First-principles data

tetragonal ZrAl3 (No. 139), DO₂₃, (010) plane sheared in [100], with full relaxation of the other stresses / r2SCAN / strain normal to the shear plane at 21% shear strain: 5.1 % / strain normal to the shear plane at 24.5% shear strain: 7.0 % / strain normal to the shear plane at 28% shear strain: 9.0 % / strain normal to the shear plane at 29.8% shear strain: 10.0 % / strain normal to the shear plane at 31.5% shear strain: 11.1 %
GaAs (No. 216), ordered substitutional alloy with Bi occupying 1/8 of the As sites, charge-neutral Ga8As7Bi cell with F-43m symmetry, sheared on the (111) plane in the [11-2] direction, remaining stresses relaxed to zero / r2SCAN / strain normal to the shear plane at 21% shear strain: 0.2 % / strain normal to the shear plane at 24.5% shear strain: 0.1 % / strain normal to the shear plane at 28% shear strain: 0.0 % / strain normal to the shear plane at 31.5% shear strain: -0.3 % / strain normal to the shear plane at 35% shear strain: -0.5 % / strain normal to the shear plane at 38.5% shear strain: -0.7 %
Ag3Sn (Pmmn), D0a structure, axes b < c < a, in shear on (010) along [100], other stresses relaxed / r2SCAN / strain normal to the shear plane at 1.4% shear strain: 0.0 % / strain normal to the shear plane at 3.5% shear strain: 0.2 % / strain normal to the shear plane at 7% shear strain: 0.7 % / strain normal to the shear plane at 8.8% shear strain: 1.1 % / strain normal to the shear plane at 9.6% shear strain: 1.4 % / strain normal to the shear plane at 10.5% shear strain: 1.6 %
tetragonal TaAl3 (No. 139), D0₂₂ structure, (001)[010] shear at a constant hydrostatic pressure of 8 GPa, other stresses relaxed, stress and strain measured from the pressurized state / r2SCAN / strain normal to the shear plane at 21% shear strain: 3.6 %